Computed values

ordered GeS0.25Se0.375Te0.375 (Pm), neutral vacant Se site (VSe) (site 2 of 3), 32-atom simulation cell, with respect to the elemental phases by PET-OMAD-S (machine-learned potential) (remark: doubtful: it includes the strain energy of another functional's geometry) -> defect formation energy 2.34 eV
SrTiNi2Sb2 (R3m) by MACE-MPA-0 (machine-learned potential) -> elastic constant C44 35.54 GPa
Pt5Au3 (I4/mmm) by GGA-PBE -> bulk modulus 205 GPa
TiCo2Be (Fm-3m), W on the Ti site (WTi), 25% W substitution by GGA-PBE -> lattice constant a 5.605 Å, mean distance from the doped site to its 8 nearest neighbours 2.429 Å, change in volume per atom 1.235 %
NbMoS2Se2 (P3m1) by rev-vdW-DF2 -> density of states within about 0.4 eV of the Fermi level 0.431 states/eV per atom
monoclinic LaTaO4 (P21/c), neutral O vacancy (site 3 of 4), 24-atom cell by r²SCAN -> mean outward shift of the defect site's first shell of neighbours -0.005 Å, largest shift of a host atom 0.161 Å
ordered Ga0.5Al0.5As0.5Sb0.5 (R3m) by MACE-MPA-0 (machine-learned potential) -> volume 26.4 Å³/atom
ordered MgSn0.5Si0.5N2 (I-4), neutral vacant Si site (VSi), 40 atoms per supercell by GGA-PBE -> net spin moment of the cell 4 μB, largest spin moment on one atom 0.606 μB
PtNiGe2 (P21/m), (010) facet, t_film = 7.2 Å by GGA-PBE (remark: doubtful: it includes the strain energy of another functional's geometry) -> surface energy 1.26 J/m2
TiSiO4 (Cmmm), Ga on the Ti site (GaTi), 1 in every 4 substituted by GGA-PBE (remark: doubtful: it includes the strain energy of another functional's geometry) -> substitution energy 5.46 eV
zinc-blende GaN (F-43m), neutral N interstitial, 32-atom cell, Ga-rich by PET-OMat-S (machine-learned potential) -> defect formation energy 5.32 eV
ordered In0.5Ga0.5Se (P3m1), ultrathin sheet, 1 ML by HSE06@PBE (remark: doubtful) -> electron affinity 3.96 eV
Al, (001) facet, t_film = 18.1 Å by PET-OMat-S (machine-learned potential) -> surface energy 0.91 J/m2; vs observed: Al (Fm-3m): mean surface energy 0.98 J/m² (crystal-vapor)
Ta4CN3 (Fmm2) by GGA-PBEsol -> mean distance from N to its 6 nearest neighbours 2.226 Å
Zr2Au (I4/mmm) by GGA-PBE -> lattice constant a 3.313 Å, lattice constant c 11.66 Å; vs observed: a = 3.28, c = 11.6 Å (C11b)
Ta2NbN3 (P-6), O substituting for N, 1 in 18 by GGA-PBEsol -> density of states within about 0.4 eV of the Fermi level 0.174 states/eV per atom